{"compound": "C₁₈H₁₆O₄S₂", "space_group": "P2₁/c, No. 14", "system": "at a pressure of 4 GPa", "method": "HSE06+D3", "computed smallest direct gap [eV]": 3.428, "directional harmonic mean hole mass ⟨1/mh*⟩⁻¹ [m_e]": 1.975}
{"compound": "TaTi₂C", "space_group": "P6₃/mmc, No. 194", "system": "at a pressure of 20 GPa", "method": "DFT (r2SCAN)", "volumetric strain [%]": -9.102}
{"compound": "Mg₃TeSe₂", "space_group": "Immm, No. 71", "system": "(010) biaxial strain, ε∥ = +2%, ε⊥ = 0", "method": "OFR2", "CBM effective mass [m_e]": 0.27}
{"compound": "Al₃Fe₈", "space_group": "R-3m, No. 166", "system": "spin-restricted", "method": "DFT-PBEsol", "cell volume per atom [Å³/atom]": 10.9}
{"compound": "TlAgRb₂F₆", "space_group": "C2/m, No. 12", "system": "-1% uniaxial deformation along [100]", "method": "hybrid DFT (HSE06)", "longest F–neighbour distance in the first coordination sphere [Å]": 2.446, "average lateral strain [%]": 0.370}
{"compound": "Mo₁₁W", "space_group": "Immm, No. 71", "method": "rMS-RPBEl", "density of states N(E) averaged over approximately EF ± 0.4 eV [states/eV per atom]": 0.606}
{"compound": "In2Al4P3Sb3", "space_group": "P3m1", "system": "-3% biaxial strain in the (0001) plane", "method": "PET-MAD-S 1.6 (machine-learned potential)", "energy difference ΔE with respect to the unstrained lattice [meV atom⁻¹]": 18.47, "⟨σ∥⟩ (tension positive) [GPa]": -3.859}
{"compound": "Ir₈Ru", "space_group": "I4/mmm, No. 139", "method": "DFT-PBEsol", "cell volume per atom [Å³/atom]": 14.0}